First-principles data

CH<sub>3</sub>CH<sub>2</sub>CH<sub>2</sub>N(CH<sub>3</sub>)CH<sub>3</sub> on the Al-terminated (10-11) surface of Ni<sub>2</sub>Al<sub>3</sub> was studied in rev-vdW-DF2, where its shortest bond from adsorbate N to surface Al equals 2.22 Å, its C-C bond length within the adsorbate equals 1.53 Å and its longest C-N bond length within the adsorbate equals 1.50 Å.